Computed values

| crystal | symmetry | system | functional | remark | result |
|---|---|---|---|---|---|
| the reaction Co(iPr-amd)2(g) + Al(C2H5)3(g) → CoAl(s) + 2 CH3CN(g) + 8 C2H4(g) + 2 HCN(g) + 9/2 H2(g) | - | iPr-amd: N,N'-diisopropylacetamidinate | r2SCAN+rVV10//rev-vdW-DF2 | this method missed its lab check, putting depositions too far uphill | E<sub>elec</sub>(products) − E<sub>elec</sub>(reactants) 13.24 eV; ΔG at 200 °C with each gas at 1 bar 1.16 eV; ΔG at 300 °C with each gas at 1 bar -0.98 eV; ΔG at 400 °C with each gas at 1 bar -3.10 eV |
| free-standing ZrO<sub>2</sub> slab (parent phase: monoclinic P21/c, orientation: (011), cation layers: 8) | - | 38 Å² surface cell, each side modified by 1 × (−3 O, +2 N) | r2SCAN+rVV10 | not checked against measurements | (d_1,2 − d<sub>bulk</sub>)/d<sub>bulk</sub> for cation planes numbered from the surface (mean over both sides of the slab) -11.8 %; (d_2,3 − d<sub>bulk</sub>)/d<sub>bulk</sub> for cation planes numbered from the surface (mean over both sides of the slab) 1.7 %; (d_3,4 − d<sub>bulk</sub>)/d<sub>bulk</sub> for cation planes numbered from the surface (mean over both sides of the slab) 0.0 %; (d_4,5 − d<sub>bulk</sub>)/d<sub>bulk</sub> for cation planes numbered from the surface (mean over both sides of the slab) 0.4 % |
| decomposition of adsorbed MoO<sub>2</sub>(C<sub>2</sub>H<sub>4</sub>)Cl to adsorbed MoO<sub>2</sub>Cl and adsorbed C<sub>2</sub>H<sub>4</sub> on the Mo(110) surface | - | - | harmonic transition-state theory on r2SCAN+rVV10//rev-vdW-DF2 | the same calculation in rev-vdW-DF2 missed its lab check on barriers | log10 of the forward rate coefficient in s⁻¹ at 200 °C 3.0; log10 of the forward rate coefficient in s⁻¹ at 300 °C 4.9; log10 of the forward rate coefficient in s⁻¹ at 400 °C 6.2; log₁₀(k_−1/s⁻¹), reverse step, per site with θ = 1 for each reacting adsorbate, T = 300 °C 2.4 |
| wurtzite gallium mononitride | #186 | F<sub>N</sub>-Ge<sub>Ga</sub> associate, charge +1, atom: N with 3 Ga at 1.94 to 1.97 Å and 1 Ge at 1.98 Å, 2.0 Å from the defect | HSE06 ΔSCF on r2SCAN geometries | such values missed their lab check | N 1s binding energy shift with respect to the pristine bulk 0.35 eV |
| the aqueous cleavage of the Hf-O bond of Hf(OH)3-OHf(OH)3 (a cluster model of HfO2) by OH⁻ | - | 2 further explicit waters, etchant at 1 mol/L, hydrolysis | ωB97M-V/SMD//B3LYP-D4 | this method missed its lab check; includes the metal's uptake of water; the metal may hold too few waters; forms with a further bridge, which can be much lower, were left out | relative Gibbs energy of the pre-reactive complex (25 °C, separated reactants as zero) -123.5 kJ/mol; Gibbs energy of activation Δ‡G from separated reactants (hafnium–oxygen bond cleavage, T = 25 °C) -66.3 kJ/mol; ΔG of the product complex vs. separated reactants (25 °C) -74.7 kJ/mol |
| CHCHCHCHCHCO* → CCHCHCHCHCO* + H* on Rh(111) | - | - | harmonic transition-state theory on rev-vdW-DF2 | this method missed its lab check on barriers | log10 of the forward rate coefficient in s⁻¹ at 200 °C 10.5; log10 of the forward rate coefficient in s⁻¹ at 300 °C 11.0; log10 of the forward rate coefficient in s⁻¹ at 400 °C 11.4; log₁₀(k_−1/s⁻¹), reverse step, per site with θ = 1 for each reacting adsorbate, T = 300 °C 8.2 |
| Si at the Σ5 (310)[001] symmetric tilt grain boundary in fcc Al | - | one solute atom per 1.01 nm² | r²SCAN | this method missed its lab check | E<sub>seg</sub>,min (from a bulk Al substitutional site, negative if bound) -0.29 eV |
| N_O defect in a-In-Ga-Zn-O with a cation ratio of In:Ga:Zn = 3:2:1 | - | O site, original bond lengths 1.84 Å (Ga), 2.08 Å (In), 2.11 Å (In), Fermi energy at the CBM, relative to ½N<sub>2</sub> and ½O<sub>2</sub> | r²SCAN | a learned potential made the glass; not checked against measurements, and a related check on crystals missed; a single hole may be bound too weakly; one site in one model | formation energy in charge state 0 4.55 eV |
| bare ruthenium(0001) versus amorphous HfO<sub>2</sub>, OH coverage 6.7 nm⁻² | - | initial uptake of tetrakis(dimethylamido)hafnium after the inhibitor thiophene (100 Pa; a full layer wherever it stays), 10 Pa precursor partial pressure | transition-state theory on rev-vdW-DF2//r2SCAN+rVV10 (no better than guessing on published processes) | this method missed its lab check on sticking probabilities; first steps on ideal surfaces, not a film's selectivity; one patch of a glass that a learned potential made; this approach missed its lab check on selectivity; uptake on Ru(0001) is rough | orders of magnitude by which uptake on Ru(0001) is faster than on HfO<sub>2</sub> at 150 °C -5.8; orders of magnitude by which uptake on Ru(0001) is faster than on HfO<sub>2</sub> at 250 °C -6.7; orders of magnitude by which uptake on Ru(0001) is faster than on HfO<sub>2</sub> at 350 °C -7.1 |
| wurtzite AlN with 25% La on the cation sublattice, the La atoms filling neighboring basal planes in turn | - | unstressed, Al<sub>36</sub>La<sub>12</sub>N<sub>48</sub> simulation cell, polarization switching of 48 f.u. along the lowest unconstrained path identified | GGA-PBEsol | not checked against measurements; the path passes a structure below both polar states | energy barrier for polarization reversal 73.6 meV per formula unit |
| cleavage of free SiCl(NH<sub>2</sub>)⁺ into SiCl and NH<sub>2</sub> with the charge remaining on SiCl | - | - | ωB97M-V//ωB97X-D3(BJ) | not checked against measurements | dissociation energy at 0 K 2.68 eV |
| reaction SiH2SiH2* → 2 SiH2* on Mo/Si-terminated tetragonal MoSi2(110) | - | - | harmonic transition-state theory on r2SCAN+rVV10//rev-vdW-DF2 | the same calculation in rev-vdW-DF2 missed its lab check on barriers | log10 of the forward rate coefficient in s⁻¹ at 200 °C 7.8; log10 of the forward rate coefficient in s⁻¹ at 300 °C 8.7; log10 of the forward rate coefficient in s⁻¹ at 400 °C 9.3; log₁₀(k_−1/s⁻¹), reverse step, per site with θ = 1 for each reacting adsorbate, T = 300 °C 5.4 |
| electron-induced dipolar dissociation of gaseous Zr(GeH<sub>3</sub>)Cl<sub>3</sub> into ZrCl<sub>3</sub>⁺ and GeH<sub>3</sub>⁻ | - | - | ωB97M-V//ωB97X-D3(BJ) | not checked against measurements | E<sub>th</sub> (thermochemical, 0 K) 8.52 eV |
| HCl adsorbed on the hydroxylated (1-102) surface of α-Al<sub>2</sub>O<sub>3</sub> carrying 4.1 terminal and 4.1 bridging OH per nm² | - | coverage 0.82 per nm², reacted: split into Cl (on Al) and H (on O), 1 Cl-H bond opened | r2SCAN+rVV10 | - | q<sub>Bader</sub>(adsorbate), summed over its original atoms -0.22 e; vacuum level shift ΔE<sub>vac</sub> due to adsorption 0.13 eV |
| gaseous NbI2 | - | name: niobium diiodide | ωB97M-V//ωB97X-D3(BJ) | - | ground state multiplicity M 4 |
| monoclinic indium gallium zinc oxide (InGaZnO<sub>4</sub>) | #10 | point defect Se<sub>O</sub>, Ga and Zn ordered in rows, charge +1, spin 1/2, on the O site with 2 Ga and 2 Zn at a mean 2.03 Å, about Cs symmetry, nucleus: In with 6 O at 2.13 to 2.25 Å, 4.65 Å from the atom with the most spin, mean of 2 alike | HSE06 | this charge is never the stable one; the isotropic part lacks core polarization | indium-115 isotropic HFC constant -18.0 MHz; b(¹¹⁵In) (A∥ = a + 2b) 0.73 MHz |
| amorphous In-Ga-Zn-O (In:Ga:Zn = 3:1:2) | - | In atom (with a share of the trapped electrons; neighbours O at 2.16, 2.17 and 2.18 Å; nearest metal Zn at 3.11 Å; 2.23 Å from the defect) at an O vacancy holding one H (charge -1; as H on metal; the missing O was bonded to 2 In and 1 Ga; nearest metals Ga at 1.8 Å, In at 2.2 Å, In at 2.4 Å, Ga at 3.4 Å and Zn at 3.5 Å) | LAK on r2SCAN geometries | such values missed their lab check, which had only other elements; a learned potential made the glass; it may ionize in a larger cell; metals trap two of the electrons, and in HSE06 such forms are almost never as stable as charge +1 | QCC C_Q for In-115 -221 MHz; electric-field-gradient (EFG) asymmetry η 0.44 |
| the gas-phase dissociative ionization e⁻ + Ir(CO)(N2) → Ir(CO)⁺ + N2 + 2 e⁻ | - | - | CCSD(T)//ωB97X-D3(BJ) | not checked against measurements | E<sub>th</sub> (thermochemical, 0 K) 9.72 eV |
| 2×1-reconstructed Si(100) slab with both atoms of every dimer singly H-terminated | - | reacted SOCl2 (split into ClOS (on Si) and Cl (on Si)), adsorbed at an areal density of 0.85/nm² | r2SCAN on r2SCAN+rVV10 geometries | other products may be lower | change in the vacuum energy level from the adsorbate-free to the adsorbate-covered surface 0.38 eV |
| amorphous In-Ga-Zn oxide (In:Ga:Zn = 2:1:1) | - | 18 non-hydroxyl O atoms (those within 4 Å of the defect) at an O vacancy holding two H (charge +2; as one H on metal and a hydroxyl; the missing O was bonded to 2 Ga and 1 Zn; nearest metals Ga at 1.8 Å, Ga at 1.9 Å, Zn at 2.1 Å, Ga at 2.5 Å and Ga at 3.7 Å) | r²SCAN | not checked against measurements; a learned potential made the glass; without the cell's charged background, about 0.2 eV higher per unit of positive charge | mean initial-state O 1s core-level shift (CLS) in binding energy vs. the same atoms without the defect 0.17 eV |
| atomic O adsorbed on Pt(111), with a quarter layer of O in fcc hollows (2×2) | - | areal density of adsorbates: 0.94 nm⁻² | rev-vdW-DF2 | not checked against measurements | adsorption energy, defined as E(adsorbate/surface) − E(surface) − E(free adsorbate) -3.84 eV; E<sub>ads</sub> (vs. ½ O<sub>2</sub>) -0.76 eV |
| β-gallium sesquioxide | #12 | point defect Te<sub>O</sub>, oxygen site having 3 gallium neighbours, mean distance 1.91 Å, excess of spin-up over spin-down worth 1 μB at charge +1 and 0 μB at charge 0 | DD-r2SCAN + one-dimensional multiphonon theory with HSE06 coupling | one charge is never the lowest (negative U); other routes probably dominate; depends on where the coupling is taken; such values missed their lab check badly, and real capture can be far faster | σ<sub>n</sub> (direct multiphonon, 300 K, q = +1) 2.1e-21 cm² |
| monoclinic (P21/c) ZrO2 with Cd on 6.25% of the cation sites and compensating vacancies on 3.12% of the O sites | - | stress-free, one quasi-random Zr30Cd2O62 cell | HSE06 on r2SCAN+rVV10 geometries | not checked against measurements | theoretical energy band gap (counting any defect levels) 4.72 eV |
| Ge(001)–Al<sub>2</sub>O<sub>3</sub> interface | - | O atom (bonded to 1 Ge at 1.72 Å and 1 Al at 1.78 Å with an angle of 164°; 1.4 Å into the amorphous Al2O3 from the interface) in a stack | PBEsol ΔSCF on HSE06 geometries | atoms' shifts narrowly missed their lab check; one small model of the interface | ΔE<sub>B</sub>(O 1s) referenced to the average line position inside the a-Al<sub>2</sub>O<sub>3</sub> layer -0.91 eV; initial-state O 1s core-level shift with respect to the average line position inside the a-Al<sub>2</sub>O<sub>3</sub> 0.19 eV; screening contribution to the O 1s binding energy shift relative to the average in the amorphous Al<sub>2</sub>O<sub>3</sub> interior -1.10 eV |